PBEsol on HSE06 geometries gives Ti(Ga) in cubic GaP (charge 0, spin 1/2, about D2 symmetry, nucleus: Ti with 4 P at 2.42 to 2.43 Å, part of the defect and with the most spin) (remark: another electronic state than HSE06's) a spin density integrated over the atom's Voronoi cell of 0.815 electrons.

PBEsol on HSE06 geometries predicts that a nearest-neighbor S(C)–V(Si) pair in 4H-SiC (P63mc) (4H polytype, charge +1, spin 3/2, on the hexagonal site of Si and the quasi-cubic site of C, about Cs symmetry, nucleus: Si with 4 C at 1.84 to 1.89 Å, 1.84 Å from the atom with the most spin, mean of 4 alike) (remark: a state with opposed spins is lower; the ground state is unsure) has a spin density integrated over the atom's Voronoi cell of 0.014 electrons.

DD-PBE0 on HSE06 geometries gives S on O's site next to a vacancy of Si in α-quartz SiO2 (P3221) (charge -1, spin 1/2, about C1 symmetry, nucleus: Si with 4 O at 1.62 to 1.83 Å and 1 S at 2.26 Å, 2.26 Å from the atom with the most spin) (remark: this charge is never the stable one) a spin density integrated over the atom's Voronoi cell of 0.010 electrons.

r²SCAN on HSE06 geometries gives Ge on Si's site next to Te on Si's site in diamond cubic Si (Fd-3m) (charge +1, spin 1/2, about C3v symmetry, nucleus: Ge with 3 Si at 2.37 to 2.38 Å and 1 Te at 2.73 Å, part of the defect and with the most spin) (remark: probably depends on the cell's size; sensitive to the k-mesh) a spin density integrated over the atom's Voronoi cell of 0.089 electrons.

DD-PBE0 on HSE06 geometries predicts that a nearest-neighbor C(O)–Ti(Zr) pair in monoclinic ZrO2 (charge -1, spin 1/2, on the O site with 4 Zr at a mean 2.21 Å, about C1 symmetry, nucleus: Zr with 6 O at 2.04 to 2.32 Å and 1 C at 2.26 Å, 2.26 Å from the atom with the most spin) (remark: this charge is never the stable one) has a spin density integrated over the atom's Voronoi cell of 0.028 electrons.

DD-PBE0 on HSE06 geometries predicts that a nearest-neighbor N(O)–N(O) pair in cubic Y2O3 (Ia-3) (charge +3, spin 1/2, about C1 symmetry, nucleus: Y with 5 O at 2.13 to 2.29 Å and 1 N at 2.58 Å, 2.58 Å from the atom with the most spin) has a spin density integrated over the atom's Voronoi cell of 0.014 electrons.

PBEsol on HSE06 geometries gives Hg(Sn) in tetragonal rutile SnO2 (charge -1, spin 1/2, about C2h symmetry, nucleus: Sn with 6 O at 1.97 to 2.08 Å, 3.22 Å from the atom with the most spin, mean of 2 alike) a spin density integrated over the atom's Voronoi cell of 0.000 electrons.

r²SCAN on HSE06 geometries predicts that Sr(Al) in wurtzite AlN (P63mc) (charge +2, spin 3/2, about Cs symmetry, nucleus: Sr with 5 N at 2.26 to 2.93 Å, part of the defect, 2.3 Å from the atom with the most spin) (remark: the ground state is unsure) has a spin density integrated over the atom's Voronoi cell of 0.146 electrons.